compound  symmetry  method  remark  hole mass (harmonic mean over directions) [m_e]
monoclinic Fr$_2$NaLi$_3$P$_2$  Pm  DFT (PBEsol)  doubtful  0.412